Computed values

Calculations on the (110) surface of Ag2ZnSiS4 (space group I-4) with r²SCAN yield a surface energy σ of 0.58 J m-2.
Calculations on Y₂Sc₃Rh₂ (space group C2/m) with PBEsol yield a net spin moment of 0.00 Bohr magnetons per atom.
Calculations on In₁₂RuV₃O₂₈ (space group Cm) with r²SCAN yield a shear elastic modulus of 67 GPa and a modulus of elasticity in tension of 177 GPa.
With r2SCAN with the RPA's correction, we obtain for V_{O}[0] in Hf₃SnO₈ (space group P2) a RPA-corrected oxygen vacancy formation energy of 5.04 eV.
With a fit to the RPA's screening (on r2SCAN's bands), we obtain for AgZn₃InS₅ (space group C222₁) a screening wave vector of 1.26 Å⁻¹.
With r²SCAN, we obtain for Zr₃Pd (space group Cmcm) (elements: metals) a lowest antisite pair formation energy of 1.21 eV.
With PBEsol, we obtain for interstitial O in Zr4SiN2 (space group Cmcm) a binding energy (BE) of one additional O atom of 3.52 eV, an effective volume of one added oxygen atom of 7.3 Å^3 and a total magnetic moment of the cell with one extra O atom relative to the pristine cell of 0.00 μB.
Calculations on the (131) surface of YTh5 (space group Cmmm) with RPBE (remark: on (131), next to Th and Y) yield a ΔE‡(CO₂* dissociation, RPBE) of 0.05 eV and a RPBE energy of CO₂ fragments coadsorbed on neighboring sites of -3.48 eV.
Calculations on a (100)-oriented surface of Zr₄Pt₂N (space group Fd-3m) with r²SCAN yield a surface energy σ of 2.14 J m-2.
With r2SCAN+rVV10, we obtain for Sr2ZnGa7 (space group P-4m2) a heat of formation of -0.48 eV/atom.
Calculations on CoPt2 (space group I4/mmm) with r²SCAN yield a net spin moment of 0.92 Bohr magnetons per atom.
With r²SCAN, we obtain for HfZrC2 (space group P4/mmm) a surface energy of the most stable facet and termination of 1.68 J m-2 and a WF of the most easily formed facet in its most stable termination of 3.93 eV.
With the study of a defect (r2SCAN, against HSE06's band edges), we obtain for interstitial F in MgBeSn2P4 (space group I-4) a defect formation energy E_f (EF at midgap, most favorable chemical potentials) of 2.30 eV and a ΔEf of the interstitial (EF at mid-gap, μ of the pure element) of -2.79 eV.
Calculations on AgAlTe2 (space group I-42d) with HSEsol yield a net spin moment of 0.00 Bohr magnetons per atom.
Calculations on ScSbSe₃ (space group P2₁/m) with r2SCAN+D4 yield an interlayer slip barrier per unit area of 1.40 meV Å⁻² and an interlayer slip barrier (harder-to-shear interface if there are two) of 1.40 meV Å⁻².
With the study of a defect (r2SCAN, against HSE06's band edges), we obtain for Na_{Ca} in orthorhombic calcium titanium trioxide a defect formation energy E_f (EF at midgap, most favorable chemical potentials) of 0.31 eV and a defect formation energy at mid-gap on the lowest-energy site under the most favorable growth conditions of 0.31 eV.
With r²SCAN, we obtain for LiTa₂N₃ (space group P6₃/mcm) a V/N of 10.1 Å3/atom.
With r²SCAN, we obtain for Mg₅CdS₆ (space group P31m) an energy gain upon hole self-trapping of 0.29 eV and a self-trapped hole level depth of 1.57 eV.
Calculations on NdOs₂GeC (space group Cmcm) with r²SCAN yield a bulk modulus B of 200 GPa.
Calculations on BiSb7Te12 (space group C2/m) with r2SCAN+rVV10 yield a shear elastic modulus of 20 GPa and a modulus of elasticity in tension of 49 GPa.
Calculations on SrAlGe (space group P-6m2) with r2SCAN+rVV10 yield a surface energy of the most stable facet and termination of 0.94 J m-2 and a WF of the most easily formed facet in its most stable termination of 3.20 eV.
Calculations on the (010) surface of AgCd2GaSe4 (space group Cm) with r2SCAN+rVV10 yield a surface energy σ of 0.38 J m-2.
Calculations on a (001)-oriented surface of Cu₂MgSiTe₄ (space group I-42m) with r²SCAN yield an ionization potential (IP) of 4.85 eV.
With r²SCAN, we obtain for Ru₇B₃ (space group P6₃mc) a density of 10.83 g/cm3, an energy relative to the most stable decomposition products of 73 meV per atom, an atomization energy per atom of 6.39 eV/atom and a total density of states (TDOS) at EF of 0.81 per eV per atom. Measurements on it find a density of 10.789 g/cm³ (X-ray).